Simulation summary

Q: What does HSE06 give for the LuPb2 (100) surface [#139] (9.6 Å slab)?
A: The vacuum work function is 3.35 eV.

Q: What does r2SCAN give for Sr5CaO6 [C2/m] (remark: doubtful)?
A: The conduction-band effective mass is 0.52 mₑ.